Simulation summary

At the DFT (r2SCAN) level, CoMgPtTi (F-43m, no. 216) shows a permittivity at 633 nm (ε1) of 11 and a permittivity at 633 nm (ε2) of 27.
At the DFT (r2SCAN) level, Mg2Pd2CuZn5 (P4/mbm) shows a permittivity at 633 nm (ε1) of -22 and a permittivity at 633 nm (ε2) of 13.
According to DFT (r2SCAN), Au6Ge2Sr (C2/m, no. 12) has a permittivity at 633 nm (ε1) of -8.1 and a permittivity at 633 nm (ε2) of 19.
At the DFT (r2SCAN) level, Hf2TiZn3 (P4/mmm, no. 123) shows a permittivity at 633 nm (ε1) of 0.40 and a permittivity at 633 nm (ε2) of 26.
At the DFT (r2SCAN) level, CoLaTa (P4/nmm, no. 129) shows a permittivity at 633 nm (ε1) of 6.5 and a permittivity at 633 nm (ε2) of 22.
According to DFT (r2SCAN), Mg2AgZn (P4/mmm) has a permittivity at 633 nm (ε1) of -30 and a permittivity at 633 nm (ε2) of 15.
At the DFT (r2SCAN) level, Ca2Rh (Fm-3m) shows a permittivity at 633 nm (ε1) of -3.6 and a permittivity at 633 nm (ε2) of 15.
According to DFT (r2SCAN), Pd2Sr6Zn (P-31m, no. 162) has a permittivity at 633 nm (ε1) of -9.2 and a permittivity at 633 nm (ε2) of 8.1.
According to DFT (r2SCAN), VAs2 (C2/m) has a permittivity at 633 nm (ε1) of 22 and a permittivity at 633 nm (ε2) of 22.
At the DFT (r2SCAN) level, LaPt2Zn4 (P42/mnm, no. 136) shows a permittivity at 633 nm (ε1) of -8.1 and a permittivity at 633 nm (ε2) of 19.
According to DFT (r2SCAN), TiPdP (P-62m) has a permittivity at 633 nm (ε1) of 11 and a permittivity at 633 nm (ε2) of 24.
At the DFT (r2SCAN) level, BSiW4 (P4/mcc, no. 124) shows a permittivity at 633 nm (ε1) of 4.5 and a permittivity at 633 nm (ε2) of 23.
According to DFT (r2SCAN), KHg2-type Al2Sr has a permittivity at 633 nm (ε1) of 11 and a permittivity at 633 nm (ε2) of 32.
According to DFT (r2SCAN), Pt3Sr4Zn (Pmm2, no. 25) has a permittivity at 633 nm (ε1) of 2.4 and a permittivity at 633 nm (ε2) of 14.
According to DFT (r2SCAN), Ge2IrMg8 (C2/m, no. 12) has a permittivity at 633 nm (ε1) of 8.0 and a permittivity at 633 nm (ε2) of 31.
At the DFT (r2SCAN) level, Ca5Sn2 (Cccm, no. 66) shows a permittivity at 633 nm (ε1) of 7.4 and a permittivity at 633 nm (ε2) of 24.
At the DFT (r2SCAN) level, RhIr3 (Pm-3m) shows a permittivity at 633 nm (ε1) of -26 and a permittivity at 633 nm (ε2) of 39.
At the r2SCAN+rVV10 level, CaCuSb2Sr (Cmc21, no. 36) shows a permittivity at 633 nm (ε1) of 6.5 and a permittivity at 633 nm (ε2) of 3.1.
According to r2SCAN+rVV10, AlSe4Te (P2/m, no. 10) has a permittivity at 633 nm (ε1) of 13 and a permittivity at 633 nm (ε2) of 7.4.
According to DFT (r2SCAN), AsGe3La2Rh4 (P-4m2, no. 115) has a permittivity at 633 nm (ε1) of 0.41 and a permittivity at 633 nm (ε2) of 12.
According to DFT (r2SCAN), AuNiZn2 (P4/mmm, no. 123) has a permittivity at 633 nm (ε1) of -7.8 and a permittivity at 633 nm (ε2) of 8.0.
According to DFT (r2SCAN), Ag4BiSn3Sr2 (P-4m2, no. 115) has a permittivity at 633 nm (ε1) of -3.9 and a permittivity at 633 nm (ε2) of 7.1.
At the DFT (r2SCAN) level, Cu5La4Y (P4/mmm, no. 123) shows a permittivity at 633 nm (ε1) of -1.8 and a permittivity at 633 nm (ε2) of 13.
At the DFT (r2SCAN) level, In2Rh3S2 (R-3m, no. 166) shows a permittivity at 633 nm (ε1) of -0.80 and a permittivity at 633 nm (ε2) of 17.
At the DFT (r2SCAN) level, Al8SrY3 (R3m, no. 160) shows a permittivity at 633 nm (ε1) of 1.7 and a permittivity at 633 nm (ε2) of 31.
According to DFT (r2SCAN), V2ZnAl (P4/mmm) has a permittivity at 633 nm (ε1) of 13 and a permittivity at 633 nm (ε2) of 26.
According to DFT (r2SCAN), B2Nb5P (I4/mcm, no. 140) has a permittivity at 633 nm (ε1) of 3.2 and a permittivity at 633 nm (ε2) of 23.
According to DFT (r2SCAN), Fe2NbSc (Fm-3m, no. 225) has a permittivity at 633 nm (ε1) of 1.6 and a permittivity at 633 nm (ε2) of 27.
At the DFT (r2SCAN) level, B2NbNi (Pnma, no. 62) shows a permittivity at 633 nm (ε1) of 4.8 and a permittivity at 633 nm (ε2) of 19.
At the DFT (r2SCAN) level, Ca2Ni6SiP (R-3m) shows a permittivity at 633 nm (ε1) of -7.0 and a permittivity at 633 nm (ε2) of 18.
At the DFT (r2SCAN) level, CuGe2LaPt (I-4m2, no. 119) shows a permittivity at 633 nm (ε1) of 1.1 and a permittivity at 633 nm (ε2) of 13.
At the DFT (r2SCAN) level, Ga3Ge2RhSc3 (P-62m, no. 189) shows a permittivity at 633 nm (ε1) of 11 and a permittivity at 633 nm (ε2) of 21.